{"compound": "Ge3Sn", "space_group": "P-3m1", "method": "DFT (r2SCAN)", "formation energy from the elements [eV per atom]": 0.06}
{"compound": "K2ZnGeCl6", "space_group": "R3", "method": "hybrid DFT (HSE06)", "remark": "without LO-TO splitting", "highest phonon wavenumber at q = 0 (without LO–TO splitting) [cm⁻¹]": 344}